Calculated properties

Cu2MnGeSe4 (space group I-42m) / PET-OMat-S (machine-learned potential) / elastic constant C44: 30.03 GPa / Poisson's ratio (Hill average): 0.329 / longitudinal speed of sound in a polycrystal: 4.107 km/s / transverse speed of sound in a polycrystal: 2.071 km/s / elastic Debye temperature: 243.8 K
GaHgBr₄ (space group P1̄, No. 2) / MACE-MPA-0+D3(BJ) (machine-learned potential) / formation energy: -0.97 eV/atom
Ge3Si3N8 (space group R3), +1.5% biaxial strain in the (0001) plane / PET-MAD-S 1.6+D3(BJ) (machine-learned potential) / volume: 10.5 Å³/atom
CoOF (space group P4₁2₁2, No. 92) / PET-OMat-S (machine-learned potential) (remark: not the ground state) / volume: 10.2 Å³/atom
Zn₄Y₆CdMg (space group P4/mmm, No. 123) / DFT-r2SCAN / lowest optical phonon at the zone centre (negative if imaginary): 43.51 cm⁻¹
Hf₃Sc₅N₈ (space group R3̄m, No. 166) / r2SCAN+rVV10 (remark: doubtful: it includes the strain energy of another functional's geometry) / formation energy: -2.24 eV/atom
NiGeO₃ (space group R32, No. 155), R32 ordered phase, 88% dissimilar pairs / N12 (remark: not the ground state) / largest spin moment on one atom: 1.505 μB
GeI₃ (space group R3̄, No. 148), -3% (101̄0) biaxial strain / HSE06+D3 / calculated smallest direct gap: 2.902 eV / energy relative to the unstrained cell: 3.145 meV/atom / mean in-plane stress, positive in tension: -0.367 GPa
WTaSSe₃ (space group P3̄m1, No. 164) / HSE06+D3(BJ) / bulk modulus: 69 GPa
NiAs-type ScTe (space group P6₃/mmc, No. 194), +0.75% shear, axes [11̄00] and [112̄0] / MS2 / density of states within about 0.2 eV of the Fermi level: 0.764 states/eV per atom
In2Ga3As3Sb2 (space group R3m), on the lattice of In2Ga3P3Sb2 / DFT-r2SCAN / calculated band gap: 0.00 eV
Cu4CdSi2S7 (space group C2) / mBJ / mean electron effective mass: 0.31 m_e